First-principles data

Task: estimate the r2SCAN+rVV10 with HSE06 band edges result for the Pd(111)/NaTaO<sub>3</sub>(001) interface.
Answer: electron Schottky barrier 0.838 eV

Q: What does r2SCAN+rVV10 with HSE06 band edges give for Fm-3m Rh(111) on R-3m NaYS2(0001) (remark: this method failed a lab check: a barrier's change between two metals on one substrate)?
A: The electron Schottky barrier is 2.68 eV and the hole Schottky barrier is 0.503 eV.

Task: estimate the r2SCAN+rVV10 with HSE06 band edges result for single-layer PtTe<sub>2</sub> contacted by V(100) (remark: the sheet didn't stay whole; this method failed a lab check: a barrier's change between two contacts, against spectra).
Answer: electron Schottky barrier 1.38 eV and hole Schottky barrier -0.730 eV

Task: estimate the r2SCAN+rVV10 with HSE06 band edges result for single-layer InSe contacted by IrO<sub>2</sub>(110) (remark: this method failed a lab check: a barrier's change between two contacts, against spectra).
Answer: electron Schottky barrier 0.921 eV and hole Schottky barrier 1.49 eV

Q: What does r2SCAN+rVV10 with HSE06 band edges give for Pd(100) (Fm-3m)/Sr<sub>2</sub>ZnN<sub>2</sub>(001) (I4/mmm), coincidence cell 2 (remark: this method failed a lab check: a barrier's change between two metals on one substrate)?
A: The electron Schottky barrier is 1.07 eV and the hole Schottky barrier is 0.556 eV.

Q: What does r2SCAN+rVV10 with HSE06 band edges give for P63/mmc C(0001) on Pm-3m Na3OCl(100) (remark: this method failed a lab check: a barrier's change between two metals on one substrate)?
A: The electron Schottky barrier is 2.59 eV and the hole Schottky barrier is 1.07 eV.

Task: estimate the r2SCAN+rVV10 with HSE06 band edges result for Ti<sub>2</sub>AlC(0001) (P6<sub>3</sub>/mmc)/ZnGa<sub>2</sub>O<sub>4</sub>(111) (Fd-3m) (remark: this method failed a lab check: a barrier's change between two metals on one substrate).
Answer: electron Schottky barrier -0.175 eV and hole Schottky barrier 4.59 eV

Q: What does r2SCAN+rVV10 with HSE06 band edges give for single-layer SnSe<sub>2</sub> contacted by Td-MoTe<sub>2</sub> (remark: this method failed a lab check: a barrier's change between two contacts, against spectra)?
A: The electron Schottky barrier is 0.193 eV and the hole Schottky barrier is 1.24 eV.

Task: estimate the r2SCAN+rVV10 with HSE06 band edges result for Rh(111) on LiGaO2(010) (β-NaFeO2 structure).
Answer: electron Schottky barrier 1.90 eV

Q: What does r2SCAN+rVV10 with HSE06 band edges give for MoSi<sub>2</sub>(001) (I4/mmm)/Ag<sub>2</sub>SiS<sub>3</sub>(001) (P2<sub>1</sub>/c) (remark: this method failed a lab check: a barrier's change between two metals on one substrate)?
A: The electron Schottky barrier is 1.01 eV and the hole Schottky barrier is 1.50 eV.

Q: What does r2SCAN+rVV10 with HSE06 band edges give for Cu(100) (Fm-3m)/SrN<sub>2</sub>O<sub>6</sub>(100) (Pa-3) (remark: this method failed a lab check: a barrier's change between two metals on one substrate)?
A: The electron Schottky barrier is 0.744 eV and the hole Schottky barrier is 5.04 eV.

Q: What does r2SCAN+rVV10 with HSE06 band edges give for P63/mmc Cd(10-10) on C2/m Al2O3(100) (remark: this method failed a lab check: a barrier's change between two metals on one substrate)?
A: The electron Schottky barrier is 2.02 eV and the hole Schottky barrier is 4.62 eV.

Task: estimate the r2SCAN+rVV10 with HSE06 band edges result for V<sub>3</sub>Si(110) (Pm-3n)/Si<sub>3</sub>N<sub>4</sub>(10-10) (P31c) (remark: this method failed a lab check: a barrier's change between two metals on one substrate).
Answer: electron Schottky barrier 3.62 eV and hole Schottky barrier 2.52 eV

Q: What does r2SCAN+rVV10 with HSE06 band edges give for Ti<sub>2</sub>AlN(0001) (P6<sub>3</sub>/mmc)/Ba<sub>3</sub>V<sub>2</sub>O<sub>8</sub>(0001) (R-3m) (remark: this method failed a lab check: a barrier's change between two metals on one substrate)?
A: The electron Schottky barrier is 0.474 eV and the hole Schottky barrier is 4.87 eV.

Task: estimate the r2SCAN+rVV10 with HSE06 band edges result for Fm-3m NbN(100) on Cmcm BaZnOS(010) (remark: this method failed a lab check: a barrier's change between two metals on one substrate).
Answer: electron Schottky barrier 0.342 eV and hole Schottky barrier 3.04 eV

Task: estimate the r2SCAN+rVV10 with HSE06 band edges result for Au(111) (Fm-3m)/Sr<sub>2</sub>GeSe<sub>4</sub>(100) (Ama2) (remark: this method failed a lab check: a barrier's change between two metals on one substrate).
Answer: electron Schottky barrier 1.13 eV and hole Schottky barrier 1.50 eV